When O trapped at a vacancy in Rh (Fm-3m) is calculated with r²SCAN+rVV10 on rescaled r²SCAN geometries (remark: not checked against measurements), the log10 of the vacancy concentration per host atom required to trap 50% of the O at 100 °C is -23.8, the log10 of the vacancy concentration per host atom required to trap 50% of the O at 400 °C is -13.7 and the log10 of the vacancy concentration per host atom required to trap 50% of the O at 800 °C is -9.0.
When O trapped at a vacancy in V (Im-3m) is calculated with RPBE on rescaled r²SCAN geometries (remark: not checked against measurements; run without spin, though r2SCAN would give the crystal moments), the log10 of the vacancy concentration per host atom required to trap 50% of the O at 100 °C is -6.7, the log10 of the vacancy concentration per host atom required to trap 50% of the O at 400 °C is -3.8 and the log10 of the vacancy concentration per host atom required to trap 50% of the O at 800 °C is -2.5.
We ran PBEsol on rescaled r²SCAN geometries on oxygen trapped by the aluminum vacancy in tetragonal CuAl2 (copper dialuminide) (I4/mcm) (remark: not checked against measurements) and found that its log10 of the vacancy concentration per host atom required to trap 50% of the O at 100 °C is -4.6, its log10 of the vacancy concentration per host atom required to trap 50% of the O at 400 °C is -2.9 and its log10 of the vacancy concentration per host atom required to trap 50% of the O at 800 °C is -2.1.
We ran RPBE on rescaled r²SCAN geometries on oxygen trapped by the silicon vacancy in cubic Mo3Si (trimolybdenum silicide) (Pm-3n) (remark: not checked against measurements) and found that its log10 of the vacancy concentration per host atom required to trap 50% of the O at 100 °C is -30.4, its log10 of the vacancy concentration per host atom required to trap 50% of the O at 400 °C is -17.2 and its log10 of the vacancy concentration per host atom required to trap 50% of the O at 800 °C is -11.0.
We ran PBEsol on rescaled r²SCAN geometries on oxygen trapped by the aluminum vacancy in tetragonal NbAl3 (niobium trialuminide) (I4/mmm) (most stable of the nonequivalent Al vacancy sites) (remark: not checked against measurements; includes the vacancy's move to another kind of site) and found that its log10 of the vacancy concentration per host atom required to trap 50% of the O at 100 °C is -8.6, its log10 of the vacancy concentration per host atom required to trap 50% of the O at 400 °C is -5.2 and its log10 of the vacancy concentration per host atom required to trap 50% of the O at 800 °C is -3.6.
When oxygen trapped by the silicon vacancy in cubic CoSi (cobalt monosilicide) (P213) is calculated with RPBE on rescaled r²SCAN geometries (remark: not checked against measurements), the log10 of the vacancy concentration per host atom required to trap 50% of the O at 100 °C is -26.5, the log10 of the vacancy concentration per host atom required to trap 50% of the O at 400 °C is -14.9 and the log10 of the vacancy concentration per host atom required to trap 50% of the O at 800 °C is -9.6.
We ran RPBE on rescaled r²SCAN geometries on the O–vacancy complex in cubic Ta (tantalum) (Im-3m) (remark: not checked against measurements) and found that its log10 of the vacancy concentration per host atom required to trap 50% of the O at 100 °C is -12.7, its log10 of the vacancy concentration per host atom required to trap 50% of the O at 400 °C is -7.2 and its log10 of the vacancy concentration per host atom required to trap 50% of the O at 800 °C is -4.6.
When oxygen trapped by the rhodium vacancy in orthorhombic RhSi (rhodium silicide) (Pnma) is calculated with r²SCAN+rVV10 on rescaled r²SCAN geometries (remark: not checked against measurements), the log10 of the vacancy concentration per host atom required to trap 50% of the O at 100 °C is -40.4, the log10 of the vacancy concentration per host atom required to trap 50% of the O at 400 °C is -22.5 and the log10 of the vacancy concentration per host atom required to trap 50% of the O at 800 °C is -14.1.
When the O–vacancy complex in cubic W (tungsten) (Pm-3n) (most stable of the nonequivalent W vacancy sites) is calculated with PBEsol on rescaled r²SCAN geometries (remark: not checked against measurements), the log10 of the vacancy concentration per host atom required to trap 50% of the O at 100 °C is -23.2, the log10 of the vacancy concentration per host atom required to trap 50% of the O at 400 °C is -13.1 and the log10 of the vacancy concentration per host atom required to trap 50% of the O at 800 °C is -8.4.
When oxygen trapped by the nickel vacancy in trigonal Ni2Al3 (P-3m1) is calculated with r²SCAN+rVV10 on rescaled r²SCAN geometries (remark: not checked against measurements), the log10 of the vacancy concentration per host atom required to trap 50% of the O at 100 °C is -14.9, the log10 of the vacancy concentration per host atom required to trap 50% of the O at 400 °C is -8.3 and the log10 of the vacancy concentration per host atom required to trap 50% of the O at 800 °C is -5.3.
We ran r²SCAN+rVV10 on rescaled r²SCAN geometries on oxygen trapped by the aluminum vacancy in cubic AuAl2 (purple plague) (Fm-3m) (remark: not checked against measurements) and found that its log10 of the vacancy concentration per host atom required to trap 50% of the O at 100 °C is -14.3, its log10 of the vacancy concentration per host atom required to trap 50% of the O at 400 °C is -8.0 and its log10 of the vacancy concentration per host atom required to trap 50% of the O at 800 °C is -5.0.
When oxygen trapped by the silicon vacancy in orthorhombic TiSi (titanium monosilicide) (Pnma) is calculated with PBEsol on rescaled r²SCAN geometries (remark: not checked against measurements), the log10 of the vacancy concentration per host atom required to trap 50% of the O at 100 °C is -42.8, the log10 of the vacancy concentration per host atom required to trap 50% of the O at 400 °C is -23.8 and the log10 of the vacancy concentration per host atom required to trap 50% of the O at 800 °C is -15.0.